Task: estimate the HSE06 + spin-orbit coupling result for Rb2SnI6 (Fm-3m).
Answer: intrinsic carrier concentration at room temperature 2.2e+14 per cm³, intrinsic carrier concentration at 600 K 1.6e+17 per cm³ and intrinsic carrier concentration at 900 K 2e+18 per cm³

Q: What does HSE06 + spin-orbit coupling give for holes in alpha-PbO2-type GeO₂?
A: The Seebeck coefficient (1e+18 cm⁻³ doping, 300 K) is 647 uV/K, the Seebeck coefficient (1e+19 cm⁻³ doping, 300 K) is 449 uV/K, the Seebeck coefficient (1e+20 cm⁻³ doping, 300 K) is 256 uV/K and the Seebeck coefficient (1e+21 cm⁻³ doping, 300 K) is 102 uV/K.

Task: estimate the r2SCAN meta-GGA result for tetragonal NbRu.
Answer: wavenumber shift per unit pressure of the highest-lying mode 2.5 cm-1/GPa, γi of the highest-frequency mode 4.10, lowest mode Grüneisen parameter γi, excluding modes below 50 cm-1 3.6 and bulk modulus 239 GPa

Task: estimate the r2SCAN meta-GGA result for ordered In₀.₅Ga₀.₅N (Pmc2₁, orthorhombic).
Answer: elastic stiffness C11 274 GPa, elastic stiffness C12 116 GPa, elastic stiffness C13 92.8 GPa, elastic stiffness C22 284 GPa, elastic stiffness C23 103 GPa and elastic stiffness C33 306 GPa